First-principles data

[PBEsol on HSE06 geometries] wurtzite AlN [P63mc], Ge on Al's site next to Si on Al's site, charge +1, spin 1/2, about Cs symmetry, nucleus: Al with 4 N at 1.88 to 1.90 Å, 3.13 Å from the atom with the most spin, mean of 2 alike (remark: this charge is never the stable one; the isotropic part lacks core polarization): isotropic ²⁷Al HFCC = -7.94 MHz, ²⁷Al anisotropic hyperfine constant b (A∥ = a + 2b) = 0.37 MHz